formula, space group, method, remark, result
LiBaDyTe3, "Cmcm, orthorhombic", HSE06 hybrid DFT, 4f levels left out, calculated band gap E_g 1.51 eV
BaSr2CaAg, "P4/mmm, tetragonal", r2SCAN meta-GGA, -, "relative change in magnetic moment per unit volumetric strain, (dM/M)/(dV/V) 0.08; bulk modulus −V(∂P/∂V) 17.0 GPa"
TiMnFeGa, "F-43m, cubic", r2SCAN meta-GGA, -, plasma energy 4.39 eV; rms electron group velocity at E_F 4.47 ×10⁵ m/s; resistivity–mean free path product (ρλ) 12.8 ×10⁻¹⁶ Ω m²; charge-current spin polarization P_j 71 %
MgNiPdZn, "I-4m2, tetragonal", r2SCAN meta-GGA, -, first-neighbor distance r(Mg–Ni) 2.62 Å; first-neighbor distance r(Mg–Pd) 2.62 Å; first-neighbor distance r(Ni–Zn) 2.62 Å
MgNiZn4, "Pmma, orthorhombic", r2SCAN meta-GGA, -, resistivity–mean free path product along the worst axis 12.3 ×10⁻¹⁶ Ω m²
ScGaTe2, "R-3m, rhombohedral", r²SCAN+rVV10, -, absorptive part of the interband relative permittivity at 3 eV 18; absorptive part of the interband relative permittivity at 5 eV 12
CoSbO4, "Cmmm, orthorhombic", r²SCAN+U, -, average Bader volume of Co 7.4 Å^3; average Bader volume of Sb 8.8 Å^3; average Bader volume of O 11.2 Å^3
Ga2PoSe4, "I4/m, tetragonal", HSE06 hybrid DFT, -, calculated band gap E_g 2.10 eV